First-principles data

AgZn2InO4 in I-42m, under uniaxial strain of -3% in the [110] direction / PBEsol / strain energy: 2.836 meV/atom / σ_uniaxial (tensile > 0): -2.218 GPa
La2TeH4 in R-3m / PBEsol / a-axis lattice constant: 4.068 angstrom / lattice constant c: 23.45 angstrom / ρ: 6.070 g/cm^3 / ⟨dNN⟩: 2.492 angstrom